First-principles data

At the PET-OMat-S (machine-learned potential) level, La₃YAl₄O₁₂ (No. 229) (at 3 GPa) (remark: without LO-TO splitting) shows a highest Γ-point phonon frequency of 754 cm^-1.